Simulation summary

At the r2SCAN+rVV10 level, a free-standing (001) film of 2 cation layers cut from polar orthorhombic (Pca21) ZrO2 (polar axis c, with 2 H2O taken up on each face per 27 Å² cell) (remark: not checked against measurements; it may have no barrier to the lower form; only metastable) shows a Δd_1,2/d_bulk (cation layers counted from the positive-polarization face) of 2.3 %. At the r2SCAN+rVV10 level, a 7-cation-layer (11-20) free-standing slab of La2O3 in the hexagonal P-3m1 phase (indexed with a = 3.9 Å, b = 3.9 Å, c = 6.1 Å, no adsorbates) (remark: this method missed its lab check) shows a relative change in interlayer spacing from the bulk value for cation layers 1 and 2 (layer 1 at the surface, mean of the two faces) of -5.0 %, a relative change in interlayer spacing from the bulk value for cation layers 2 and 3 (layer 1 at the surface, mean of the two faces) of 2.3 % and a relative change in interlayer spacing from the bulk value for cation layers 3 and 4 (layer 1 at the surface, mean of the two faces) of -0.1 %. At the r2SCAN+rVV10 level, a free-standing β-Ga2O3 (001) slab (C2/m phase) with 5 cation layers (indexed with a = 12.2 Å, b = 3.0 Å, c = 5.8 Å, no adsorbates) (remark: this method missed its lab check) shows a percent change in the distance between cation planes 1 and 2 with respect to the bulk (counting from the side with the higher vacuum level) of 1.4 %, a percent change in the distance between cation planes 2 and 3 with respect to the bulk (counting from the side with the higher vacuum level) of 1.7 % and a percent change in the distance between cation planes 4 and 5 with respect to the bulk (counting from the side with the higher vacuum level) of 0.4 %. According to r2SCAN+rVV10, a free-standing (110) film of 6 cation layers cut from rutile (P42/mnm) GeO2 (2×1 cell, bare) (remark: this method missed its lab check) has a relative change in interlayer spacing from the bulk value for cation layers 1 and 2 (layer 1 at the surface, mean of the two faces) of 0.7 %, a relative change in interlayer spacing from the bulk value for cation layers 2 and 3 (layer 1 at the surface, mean of the two faces) of 0.2 % and a relative change in interlayer spacing from the bulk value for cation layers 3 and 4 (layer 1 at the surface, mean of the two faces) of -0.3 %.